DFT results

| compound | symmetry | functional | result |
|---|---|---|---|
| F9Nb2 | P1 | r²SCAN | ΔEf -3.2 eV atom⁻¹ |
| Cl4S | P3m1 | rev-vdW-DF2 | volume 39 A^3/atom |
| BaO6PaTaTi | P4/mmm | r²SCAN | volume 15 A^3/atom |
| Au3F13K4 | C2/m | r²SCAN | net spin moment 0.0 μ_B/atom |
| Cs2CaBi3 | P63/mmc | GGA-PBE | volume 41 A^3/atom |
| TeZn | - | G0W0@r²SCAN (with r²SCAN's spin-orbit coupling added) | lowest direct bandgap relative to the fundamental bandgap (one-shot GW with spin-orbit interaction) 0.00 eV |
| AcGdNa2Te4 | Cccm | r²SCAN+rVV10 | ΔEf -1.6 eV atom⁻¹ |
| BaCu2Sb2 | P4/nmm | r²SCAN | net spin moment 0.0 μ_B/atom |